Relaxed structures from a DFT study of interstitial Ge near the interface of HfO2/SiO2 on Si0.75Ge0.25(001) strained to Si

They can include metastable forms and reference structures, such as a clean host or a free molecule. Learned potentials proposed many of the starting structures, and made any amorphous part.

A periodic cell (Ge45H8Hf66O260Si200), relaxed in HSE06:
579
Lattice="10.8885 10.8885 0 -10.8885 10.8885 0 1.0626 -0.3853 38.1647" pbc="T T T"
O 2.847 13.631 0.088
O -8.05 13.672 0.082
O -2.671 19.059 0.097
O -2.575 8.134 0.152
Si -1.422 9.277 0.214
Si 4.036 14.74 0.228
Si -6.859 14.787 0.202
Si -1.474 20.154 0.167
Si 1.594 1.763 0.32
Si 1.985 7.078 0.298
Si -6.839 9.389 0.273
Si 4.062 9.392 0.294
Si 1.594 12.625 0.336
Si 1.973 17.941 0.281
Si -3.683 6.982 0.41
Si -3.718 17.862 0.396
Si -1.759 3.569 0.504
Si -3.402 12.699 0.495
Si 7.484 12.695 0.504
Si -1.748 14.455 0.499
Si 0.17 19.006 1.42
Si 0.238 8.153 1.517
Ge -8.092 10.943 1.528
Si 3.044 5.518 1.642
Ge -5.315 8.18 1.622
Ge 5.567 8.171 1.646
Ge 2.827 10.945 1.563
Si 8.491 10.935 1.633
Si -5.219 13.724 1.567
Si 5.668 13.671 1.629
Si 3.05 16.384 1.629
Si -2.396 10.945 1.651
Ge -2.59 16.279 1.733
Ge 0.06 2.757 1.769
Ge -2.587 5.391 1.751
Ge 0.064 13.638 1.772
Si -6.622 12.329 2.865
Si 4.298 12.26 2.95
Si -1.081 17.672 2.948
Si 1.42 20.37 2.869
Ge 1.531 4.234 2.998
Si -1.081 6.797 2.969
Si 1.518 9.526 2.986
Ge -3.886 9.593 2.974
Ge 7.006 9.607 2.974
Ge 1.552 15.095 3.006
Si -3.982 4.101 3.149
Si -6.554 6.786 3.088
Si 4.32 6.799 3.121
Si -3.978 14.984 3.135
Si -1.142 1.29 3.166
Si -1.126 12.178 3.182
Si 2.789 19.011 4.236
Si -5.243 11.061 4.259
Ge -7.959 13.65 4.346
Ge -2.485 19.039 4.342
Si -2.545 2.721 4.431
Ge -2.482 8.165 4.369
Si 2.908 8.201 4.385
Si -10.641 10.826 4.437
Si 5.613 10.928 4.386
Si -2.539 13.605 4.433
Ge 2.935 13.621 4.365
Si 0.191 16.391 4.438
Si -5.248 5.48 4.529
Si 0.187 5.519 4.455
Si 0.261 10.847 4.482
Si -5.239 16.363 4.517
Si -7.434 10.226 4.965
Si 1.552 1.388 5.752
Si -1.159 4.1 5.791
Si 4.261 4.114 5.786
Si -3.812 6.796 5.83
Si 7.046 6.826 5.825
Si 1.571 6.851 5.767
Si -1.126 9.515 5.789
Si 4.288 9.546 5.778
Si 9.738 9.522 5.761
Si -3.895 12.248 5.796
Si 1.595 12.254 5.814
Si 6.981 12.257 5.756
Si -1.153 14.981 5.783
Si 4.264 14.989 5.792
Si 1.556 17.731 5.755
Ge -5.699 10.197 6.685
Ge 8.365 10.892 7.137
Si 0.202 2.749 7.159
Si -2.461 5.461 7.194
Ge 2.911 5.478 7.173
Ge 0.196 8.143 7.191
Si 5.666 8.193 7.171
Ge -2.496 10.868 7.177
Si 2.972 10.929 7.179
Si -8.04 11.036 7.246
Ge -5.272 13.623 7.153
Si 0.22 13.623 7.169
Ge 5.623 13.607 7.155
Si -2.476 16.356 7.177
Ge 2.917 16.371 7.163
Ge 0.172 19.032 7.161
Si -5.044 8.025 7.376
Si -1.137 1.369 8.522
Si 4.332 6.813 8.549
Si -1.118 12.253 8.548
Ge -3.878 4.112 8.559
Si 1.562 4.089 8.557
Si -6.562 6.761 8.602
Si -1.13 6.78 8.623
Ge -9.326 9.528 8.559
Si 7.021 9.534 8.563
Ge 1.583 9.565 8.561
Si -6.557 12.264 8.616
Si 4.305 12.256 8.595
Ge -3.88 15.011 8.557
Si 1.557 14.993 8.555
Si -1.158 17.68 8.601
Si -3.733 9.465 8.692
Si 2.972 2.802 9.931
Si 8.374 8.183 9.946
Si -5.148 10.888 9.945
Si 0.177 10.888 9.943
Si 5.706 10.913 9.941
Si 11.051 10.894 9.915
Si 2.967 13.682 9.913
Ge -2.512 2.686 9.962
Si -5.234 5.438 9.995
Si 0.241 5.429 9.966
Si 5.642 5.471 9.961
Ge -7.898 8.167 9.975
Ge 2.984 8.169 9.968
Ge -2.515 13.578 9.96
Si 0.221 16.333 9.955
Si -2.404 8.15 10.061
Si 1.574 1.392 11.136
Si 1.582 12.283 11.149
Si -1.164 4.102 11.293
Si -3.871 6.815 11.314
Si 1.589 6.798 11.345
Si 7 6.832 11.29
Si -6.482 9.555 11.299
Si 4.396 9.554 11.295
Si -1.169 14.996 11.289
Si 1.578 17.686 11.337
Si 4.328 4.119 11.382
Si -1.112 9.541 11.43
Si 9.713 9.541 11.353
Si -3.862 12.216 11.416
Si 7.017 12.222 11.41
Si 4.328 14.978 11.392
Ge -7.909 10.988 12.51
Ge 2.987 10.988 12.524
Ge 0.188 2.645 12.554
Ge 0.188 13.541 12.554
Ge -2.532 5.456 12.714
Si 3.001 5.535 12.729
Si 0.267 8.165 12.737
Ge -2.542 16.36 12.692
Si 2.994 16.416 12.718
Si 0.223 19.063 12.685
Ge -5.178 8.181 12.764
Ge 5.704 8.189 12.761
Si -2.522 10.856 12.826
Si 8.356 10.854 12.807
Si -5.207 13.613 12.773
Si 5.68 13.601 12.791
Ge 1.581 4.066 13.89
Si -9.224 9.584 13.873
Si 1.695 9.586 13.908
Ge 1.581 14.955 13.895
Si -1.124 6.835 14.096
Si -6.585 12.214 14.08
Si -1.093 12.2 14.082
Si 4.311 12.206 14.101
Si 9.786 12.193 14.071
Si -1.131 17.73 14.076
Si -6.634 6.907 14.195
Si 4.259 6.918 14.205
Si -3.885 14.987 14.161
Si 7.003 14.978 14.175
Ge -3.833 9.513 14.364
Ge 7.059 9.513 14.358
Si 2.651 2.49 15.237
Si 0.04 5.191 15.244
Si 2.655 13.381 15.244
Si 0.038 16.093 15.234
Si 0.566 0.163 15.298
Si -2.164 2.95 15.33
Si 0.575 11.055 15.313
Si -2.162 13.852 15.324
Si -7.614 8.764 15.354
Si 3.299 8.771 15.386
Si -5.817 10.414 15.399
Si 5.093 10.417 15.422
Si -5.028 5.749 15.459
Si 5.864 5.752 15.455
Si -2.619 7.817 15.642
Si 8.273 7.818 15.635
O 1.579 1.365 15.738
O -1.058 4.079 15.801
O 1.58 12.264 15.754
O -1.064 14.988 15.797
O -3.805 6.735 15.901
O 7.09 6.734 15.9
H 0.797 16.706 16.343
H 0.807 5.792 16.353
O 3.069 3.286 16.586
O 3.074 14.183 16.589
O 0.33 10.232 16.714
O -2.709 13.085 16.659
O 8.182 13.071 16.666
O 0.322 21.12 16.7
O 2.507 8.642 16.85
H -5.58 10.843 16.808
H 5.352 10.85 16.825
O 2.494 19.53 16.824
O 5.138 5.391 16.869
O 5.135 16.28 16.874
O -1.971 8.065 17.134
O -1.966 18.953 17.127
Si 1.299 9.352 17.692
Si 1.295 20.243 17.677
Si 2.599 3.373 18.128
Si 2.6 14.263 18.13
O -4.405 14.425 18.062
O 6.484 14.424 18.061
O 1.079 3.974 18.245
O -0.835 5.905 18.172
Si -3.018 13.599 18.16
Si 7.87 13.595 18.163
O 1.081 14.864 18.245
O -0.831 16.796 18.173
Si 5.324 4.64 18.277
Si 5.325 15.526 18.279
Si -1.081 7.492 18.37
O 0.352 8.24 18.383
Si -1.079 18.383 18.367
O 0.352 19.134 18.379
O -1.655 3.465 18.647
O -1.654 14.357 18.644
O 3.836 4.211 18.787
Si -0.377 4.481 18.814
O -8.911 10.26 18.83
O 1.973 10.257 18.85
O -8.21 12.789 18.757
O 2.679 12.787 18.753
O 3.838 15.096 18.794
Si -0.375 15.371 18.814
O -3.415 12.38 19.118
O 7.471 12.379 19.122
O -4.936 5.562 19.452
O 5.95 5.564 19.45
Si -8.824 11.635 19.683
Si 2.066 11.639 19.69
O -1.858 7.737 19.798
O -1.859 18.629 19.794
O 0.557 1.246 20.045
O -4.222 10.068 20.132
O 6.661 10.069 20.135
O 0.561 12.144 20.053
O -0.169 4.713 20.386
Si -3.356 11.427 20.407
Si 7.529 11.427 20.411
O -0.169 15.6 20.386
O -1.764 11.136 20.61
O 9.12 11.134 20.615
Si -4.512 5.181 20.969
O -7.967 11.456 21.032
O 2.926 11.463 21.037
Si -4.514 16.07 20.967
Si -0.502 1.018 21.216
Si -0.501 11.91 21.219
O -3.073 4.527 21.255
O -3.074 15.416 21.252
Si -1.693 7.978 21.394
Si -1.694 18.867 21.391
Hf -4.895 8.79 21.454
Hf 5.99 8.79 21.457
O -5.622 15.048 21.596
O 5.268 15.047 21.598
O -4.52 6.653 21.667
O 6.366 6.653 21.667
O 3.237 5.757 21.834
O -0.538 8.941 21.786
O -3.824 12.091 21.793
O 7.062 12.091 21.797
O 3.238 16.646 21.831
O -0.539 19.829 21.785
Hf -1.183 4.453 21.992
O -6.739 8.224 22.042
O 4.147 8.224 22.044
Hf -1.184 15.342 21.991
O -0.86 2.402 22.058
O -0.861 13.292 22.061
O -1.575 6.565 22.238
O -3.043 8.548 22.201
O 7.844 8.548 22.2
O -1.577 17.454 22.235
O 2.843 3.144 22.333
O 1.551 7.704 22.315
O 2.843 14.034 22.336
O 1.553 18.594 22.31
Si 3.876 4.367 22.356
Si 3.877 15.256 22.357
O 0.156 0.273 22.496
Si 3.01 7.187 22.535
O 0.153 11.162 22.499
Si 3.011 18.076 22.532
O -5.476 10.25 22.735
O 5.41 10.251 22.739
Hf -7.762 11.921 22.941
Hf 3.129 11.922 22.946
O 0.38 4.801 23.313
Hf 0.695 9.233 23.297
O 0.38 15.689 23.313
Hf 0.695 20.12 23.294
O -8.297 9.954 23.446
O 2.591 9.954 23.449
Hf -3.319 6.627 23.488
Hf -3.32 17.516 23.487
Hf -4.317 11.731 23.682
Hf 6.572 11.731 23.686
O -6.004 12.821 23.731
O 4.885 12.822 23.737
O 1.577 1.818 23.885
O 1.576 12.706 23.886
O 3.831 4.596 24.01
O -4.427 5.002 23.988
O 3.831 15.488 24.011
O -4.428 15.892 23.987
Hf -0.46 1.539 24.11
O -2.042 4.858 24.11
Hf -0.46 12.427 24.114
O -2.043 15.747 24.108
O 3.342 7.207 24.207
O -5.016 7.601 24.209
O 5.872 7.602 24.209
O -2.491 12.867 24.163
O 8.398 12.867 24.163
O 3.342 18.096 24.204
Hf 1.835 3.827 24.339
Hf -6.449 9.188 24.284
Hf 4.438 9.188 24.288
Hf 1.835 14.716 24.338
O 0.566 7.824 24.825
O 0.565 18.711 24.821
Hf -0.473 6.028 24.891
O -2.17 7.434 24.944
O -0.256 10.606 24.896
O 10.63 10.607 24.893
Hf -0.473 16.916 24.89
O -2.17 18.322 24.943
O 6.21 10.15 25.056
O -4.677 10.15 25.051
Hf 5.032 5.913 25.151
O -7.186 11.219 25.225
O 3.703 11.219 25.229
Hf -3.399 14.49 25.175
Hf 7.491 14.49 25.177
Hf 5.034 16.801 25.151
O 0.106 3.06 25.419
O 0.106 13.95 25.42
O 1.366 5.479 25.618
O 1.366 16.368 25.617
O -4.324 12.56 25.686
O 6.567 12.559 25.69
Hf -6.361 13.073 25.864
Hf 4.529 13.073 25.87
O 2.705 3.002 26.053
O 2.706 13.89 26.052
O -5.313 14.891 26.093
O 5.576 14.891 26.093
Hf 2.148 7.311 26.173
O -7.189 8.771 26.183
O 3.7 8.77 26.187
Hf 2.149 18.2 26.168
O -4.199 6.261 26.49
O 6.687 6.262 26.489
O 3.745 6.02 26.67
O -2.289 9.759 26.68
O 8.599 9.76 26.679
O 3.746 16.909 26.667
O -1.111 5.99 26.767
O -1.113 16.876 26.765
Hf -2.596 7.572 26.943
Hf 8.29 7.574 26.941
Hf -0.37 10.419 26.95
Hf 10.517 10.422 26.946
Hf -4.071 10.635 26.912
Hf 6.817 10.638 26.916
O 1.446 0.767 27.014
O 1.273 9.114 27.034
O 1.448 11.654 27.017
O 1.271 20.003 27.029
O -2.912 3.747 27.072
Hf -7.879 10.466 27.067
Hf 3.01 10.465 27.072
O -2.912 14.635 27.069
O -0.969 12.336 27.199
O 9.918 12.338 27.201
Hf 0.926 2.704 27.318
Hf 0.927 13.591 27.318
O -6.207 11.781 27.504
O 4.684 11.779 27.509
O -4.393 8.815 27.719
O 6.495 8.816 27.721
Hf -4.387 4.911 28.057
Hf -4.389 15.799 28.055
O 1.933 6.894 28.228
O -0.922 7.927 28.18
O 1.935 17.783 28.224
O -0.924 18.814 28.176
O -3.638 12.018 28.339
O 7.252 12.02 28.344
O -0.512 3.906 28.36
O -0.513 14.791 28.359
O 2.23 3.777 28.479
Hf -2.026 13.376 28.536
Hf 8.864 13.379 28.54
O 2.231 14.664 28.477
O -5.992 14.562 28.626
O 4.898 14.56 28.626
Hf 3.369 16.347 28.648
Hf 3.369 5.459 28.653
O -2.873 6.167 28.705
O -2.875 17.055 28.704
Hf -0.941 5.849 28.906
Hf -0.943 16.735 28.901
O -5.682 6.388 29.004
O 5.207 6.388 29.006
O -8.128 9.71 29.029
O 2.761 9.71 29.034
O -0.277 10.32 29.029
O 10.61 10.319 29.024
Hf 0.822 8.502 29.137
Hf 0.822 19.39 29.129
Hf -5.306 12.761 29.354
Hf 5.586 12.763 29.361
O 0.907 1.858 29.514
Hf -5.131 8.326 29.547
Hf 5.756 8.326 29.548
O 0.91 12.746 29.517
O -3.603 14.343 29.562
O 7.287 14.345 29.569
O -5.496 10.476 29.803
O 5.395 10.476 29.808
O -7.172 12.388 30.051
O 3.721 12.388 30.055
O 0.166 6.928 30.271
O 0.167 17.812 30.262
Hf 2.341 2.96 30.359
O -1.634 12.748 30.424
O 9.257 12.751 30.428
Hf 2.345 13.848 30.358
O 2.881 5.096 30.535
O -3.52 8.207 30.53
O 7.366 8.21 30.532
O 2.883 15.982 30.53
Hf -7.29 10.359 30.677
Hf 3.601 10.359 30.682
Hf -0.008 11.364 30.742
Hf 10.88 11.362 30.738
O -1.358 4.641 30.907
O -1.358 15.521 30.91
O 0.887 9.348 31.044
O 0.889 20.234 31.035
O -6.486 8.475 31.051
O 4.401 8.472 31.053
O -5.048 13.369 31.393
O 5.844 13.374 31.402
Hf -2.973 14.116 31.551
Hf 7.918 14.117 31.559
O 1.932 0.834 31.753
O 1.05 3.676 31.82
O 1.936 11.722 31.759
O 1.052 14.56 31.817
Si -0.318 4.486 32.121
Si -3.186 8.398 32.095
Si 7.702 8.393 32.098
Si -0.317 15.366 32.123
O 3.495 3.373 32.216
O -3.824 4.911 32.246
O 3.499 14.264 32.217
O -3.832 15.799 32.227
Hf 0.261 7.854 32.302
O -1.729 18.715 32.347
Hf 0.26 18.735 32.286
O 2.386 7.202 32.419
O -1.728 7.835 32.356
O -1.023 10.979 32.437
O 9.868 10.971 32.431
O 2.387 18.088 32.408
O -3.433 9.942 32.475
O 7.457 9.935 32.489
Hf 2.505 5.176 32.615
Hf 2.504 16.063 32.609
Si -6.073 13.471 32.659
Si 4.818 13.476 32.669
O 0.341 5.799 32.772
O -3.089 12.585 32.788
O 7.803 12.579 32.789
O 0.341 16.684 32.765
O -4.392 7.58 32.909
O 6.495 7.574 32.91
O -7.691 9.827 32.853
O 3.206 9.829 32.856
O -6.65 11.991 33.026
O 4.241 11.997 33.034
O 4.718 5.938 33.094
Hf -6.845 7.941 33.114
Hf 4.047 7.941 33.118
Si -2.492 11.126 33.083
Si 8.403 11.122 33.086
Si -8.16 11.349 33.142
Si 2.734 11.35 33.147
O 4.722 16.831 33.1
O -1.134 3.575 33.225
Si -4.519 5.932 33.249
Si 6.365 5.923 33.24
O -1.123 14.456 33.232
O -5.469 14.184 33.993
O 5.416 14.189 34.007
O 0.284 8.708 34.094
O 0.282 19.583 34.077
O 1.904 0.774 34.455
O 1.912 11.656 34.463
O 2.431 5.194 34.577
O 2.419 16.081 34.567
O -3.713 5.84 34.664
O -2.651 10.942 34.705
O 8.261 10.945 34.709
O -3.715 16.703 34.65
Si -0.921 3.422 34.884
Si -0.912 14.299 34.89
O 3.412 7.599 34.974
O 3.402 18.488 34.968
O 0.605 2.876 35.221
O 0.612 13.751 35.235
O -1.271 4.898 35.424
O -1.636 7.453 35.409
O -2.099 13.366 35.422
O 8.781 13.38 35.419
O -1.27 15.772 35.433
O -1.644 18.318 35.387
O 3.471 2.521 35.471
Si -0.142 8.128 35.527
O 3.475 13.406 35.489
Si -5.795 13.677 35.521
Si 5.099 13.661 35.532
Si -0.156 19.005 35.506
Si 1.94 1.949 35.58
Si -2.411 6.05 35.621
Si 2.433 6.443 35.597
Si 1.947 12.824 35.595
Si -2.419 16.918 35.615
Si 2.426 17.328 35.588
Si -3.097 12.115 35.718
Si 7.794 12.117 35.714
O 6.183 12.436 35.652
O -4.705 12.459 35.674
O 0.928 6.974 35.878
O 0.924 17.865 35.882
O -0.127 20.089 36.743
O -0.087 9.195 36.782
O 5.435 14.647 36.788
O -5.484 14.691 36.758
O 1.852 1.263 37.041
O 2.84 16.744 37.05
O 2.83 5.876 37.072
O -3.022 5.976 37.122
O 1.862 12.124 37.051
O -3.045 16.843 37.109
H -5.124 9.56 37.224
O -2.781 11.65 37.222
O 8.096 11.669 37.225
H -0.213 3.627 37.348
H 5.783 9.581 37.257
H -0.187 14.508 37.348
O -6.891 7.902 37.983
O 4.001 7.926 37.978
